First-principles data

| formula | symmetry | system | method | remark | result |
|---|---|---|---|---|---|
| SiON wet-etch step in which OH⁻ cleaves the Si-N bond of the model cluster Si(OSiH3)(NH2)2-NHSiH3 in water | - | 3 extra explicit H2O, [etchant] = 1 M, associative alternative to the lowest pathway found | LC-ωPBE-D3(BJ)/SMD//B3LYP-D4 | this method missed its lab check; ωB97M-V's Si-N barriers are far below those from measured etch rates | Δ‡G at 25 °C (greatest increase from the reactants or any preceding local minimum) 61.7 kJ/mol |
| pristine Cu(111) | - | reaction HfCp(NMe2)3 → Hf(C5H5)(NMe2)2* + NMe2* (HfCp(NMe2)3 = (cyclopentadienyl)tris(dimethylamido)hafnium) at a full inhibitor layer of 1,2,4-triazole (bound by triazole → C2H2N3* + ½ H2; 5.4 per nm²), 1.48 nm² periodic slab model | r2SCAN+rVV10 | not checked against measurements; the inhibitors move aside, over an unknown barrier | reaction energy from the separated reactants to the adsorbed products -0.97 eV |
| the reaction MoO(OH)* → MoO2* + H* on Mo(111) | - | - | optB88-vdW//rev-vdW-DF2 | this method puts whole depositions too far uphill | reaction energy for separately adsorbed reactants and products -0.73 eV |
| amorphous SiCN:H with a hydrogen content of 21 at.% (simulation cell Si46N32C26H28) | - | reaction Si-N + NH3 → Si-NH2 + H-N of one molecule with one Si-N bond, a single 1.86 Å bond taken as typical, Si under attack has 2 Si–N and 2 Si–C bonds, leaving N bridges 3 Si with angles of 117° and 128° to the attacked bond | r2SCAN on r2SCAN+rVV10 geometries | barely checked against measurements; the glass is a bond-switching model; this glass's gap and easiest reactions may be those of defects; probably about 0.2 eV too low, to judge by coupled cluster on molecules; a higher saddle may lie on the way; counted from a lower form of the glass | reaction barrier measured from the free molecule and the empty glass 2.84 eV |
| Ti adatom on free-standing 1H-MoTe2 monolayer with a Mo monovacancy | - | - | RPBE on r2SCAN+rVV10 geometries | the same calculation in r2SCAN+rVV10 missed its lab check; the top is a crossing of two electronic states | transition-state energy for penetration relative to the free atom -3.61 eV; energy at the through-sheet saddle point with respect to an adatom on the defect-free sheet -2.17 eV |
| pair of Pt(111) electrodes separated by amorphous HfO2 | - | O atom (bonded to 2 Hf at 2.06 to 2.07 Å and 1 Pt at 2.21 Å; 2.3 Å into the amorphous HfO2 from the electrode's outer plane) in a stack | PBEsol ΔSCF on r2SCAN geometries | atoms' shifts narrowly missed their lab check; one small model of the interface; the stack has a lower, rebuilt form; the shift's zero is unsure by a few tenths of an eV | O 1s binding energy shift relative to the average in amorphous HfO2 at 3 to 5.5 Å from the metal -0.48 eV; initial-state shift of the oxygen 1s binding energy from its average in the amorphous HfO2 at distances of 3 to 5.5 Å from the metal 0.42 eV; final-state screening component of the O 1s XPS shift relative to the mean line 3–5.5 Å into the amorphous HfO2 from the metal -0.90 eV |
| CCHCHC on the γ-TiAl(110) surface terminated by Al | - | - | optB88-vdW//rev-vdW-DF2 | the same calculation in rev-vdW-DF2 missed its lab check | formation energy w.r.t. CH4(g) + H2(g) 3.94 eV |
| otherwise clean (2×1)-Si(001) with a lone C atom right below the active site | - | reaction SiH2Cl* → SiH2* + Cl* (decomposition of an adsorbed fragment; the group's Cl moves to a surface Si atom that is two bonds from its site, and its Si atom bonds to a surface Si atom that is two bonds from its site) at the two atoms of one dimer (Si-SiH2Cl and Si-Cl), 2.36 nm² simulation cell | r2SCAN+rVV10 | other bonds change too | E_ZPE(TS) − E_ZPE(initial state) -0.05 eV |
| gas-phase dissociative electron attachment e⁻ + Si(OH)(OtBu) → Si(OH)⁻ + OtBu | - | - | CCSD(T)//ωB97X-D3(BJ) | not checked against measurements | thermodynamic threshold energy at 0 K 4.51 eV |
| cubic SrTiO3 | Pm-3m | Y on Ti's site | r2SCAN | - | Bader charge of the Y atom in charge state -1 2.16 e |
| oxygen vacancy point defect in non-crystalline InGaZnO4 | - | 4 sites averaged, 2 In and 1 Ga around the O site, E_F at the conduction band minimum, chemical potential referenced to ½O2 | HSE06 | a learned potential made the glass; not checked against measurements | formation energy in charge state +2 3.52 eV |
| an extra Au atom in hydrogenated amorphous silicon, with 10% H | - | Fermi level at mid-gap | HSE06 on r2SCAN geometries | not checked against measurements; a learned potential made the glass; no lower charge was tried | lowest-energy charge state -1 e |